Crystal	Symmetry	System	Functional	Result
Mg2Ti3O8	C2/m, #12	-	r²SCANh	enthalpy of formation -3.23 eV atom⁻¹
Cu2CdSiS4	I-42m, #121	temperature: 600, bands: hse06, carriers: holes, doping: 21	AMSET (r²SCAN's bands fitted to HSE06's, with spin-orbit coupling)	p-type carrier mobility at 600 K computed with AMSET 7 cm²/Vs; AMSET hole mobility along the second-best axis at 600 K 7 cm²/Vs; polar optical phonon (POP) fraction of intrinsic hole scattering at 600 K 96 %; intrinsic hole–polar-phonon scattering rate at 600 K 185.1 per ps; hole mobility calculated with AMSET at 600 K for a carrier concentration of 10²¹ cm⁻³ 17 cm²/Vs; electrical conductivity at a hole concentration of 10²¹ cm⁻³ and 600 K (AMSET) 2699 S/cm
Nd3Th4N7	R3, #146	wavelength: 633, thickness: 10	PBEsol, from the optical spectrum	plasma frequency of the conduction electrons 4.83 eV
Ba3SiO	Pnma, #62	-	r²SCAN+rVV10	volume 30.4 Å^3/atom
BiSbTe4	P3m1	temperature: 600, bands: hse06, carriers: holes, doping: 19	strained cells' levels (r²SCAN, without spin-orbit coupling)	hole deformation potential 3.4 eV
TlSmW2O8(22-1)	C2/c, #15	-	r²SCAN+rVV10	surface energy per unit area 0.97 J/m²
CrNbO4 (chromium niobate)	P-421m, #113	-	r²SCAN+U	volume 10.9 Å^3/atom
NiPtP4	P21/c	-	HSE06	computed band gap 0.27 eV
Lu4HfGe2O12	P-1, #2	-	r2SCAN	LTC in the direction of easiest heat flow at 300 K from the phonon Boltzmann equation at the r2SCAN level 3.74 W/mK
ScAl2N3	Pmn21, #31	-	r2SCAN	low-frequency dielectric constant 14.1
Zn4SiO6	I-42d, #122	temperature: 300, bands: hse06, carriers: electrons, doping: 19	AMSET (r²SCAN's bands fitted to HSE06's, without spin-orbit coupling)	Seebeck coefficient calculated with AMSET at 300 K and an electron concentration of 10¹⁹ cm⁻³ -153 μV K⁻¹; n-type PF_max at 300 K calculated with AMSET 3.4 μW/(cm K²); maximum n-type power factor along the best axis at 300 K (AMSET) 3.4 μW/(cm K²); n-type power factor anisotropy at 300 K (AMSET, best-axis peak over worst-axis value at the same doping) 1.0; maximum figure of merit zT under electron doping at 300 K using an assumed lattice thermal conductivity 0.09
SrV4O9	P4/n	element: Sr	a learned potential, harmonic, on a structure that the potential relaxed and DFT didn't	lowest Γ-point optical phonon frequency from a machine-learned potential (negative if imaginary) 99 cm-1; maximum phonon frequency at Γ from a machine-learned interatomic potential (no NAC) 1018 cm-1; lowest phonon frequency at cell-doubling wavevectors from a machine-learning potential (negative if imaginary) 43 cm-1; frequency of the most unstable phonon mode with a machine-learned interatomic potential (negative, or 0 if all modes are stable) 0 cm-1; MLIP maximum phonon frequency 1055 cm-1; first moment of the normalised phonon DOS from a machine-learned potential 403 cm-1